Computed values

Pb<sub>4</sub>STe<sub>2</sub>Se [C2/m]; PBEsol; energy of mixing from Pb4SSe3 and Pb4STe3 in the R-3m structure 2.649 meV/atom
Pb4STeSe2 [P21/m]; r2SCAN; energy of mixing from Pb4SSe3 and Pb4STe3 in the R-3m structure 8.330 meV/atom
Pb<sub>8</sub>S<sub>2</sub>Te<sub>5</sub>Se [P2/m]; HSE12 (remark: doubtful: it includes the strain energy of another functional's geometry); energy of mixing from Pb4SSe3 and Pb4STe3 in the R-3m structure 5.128 meV/atom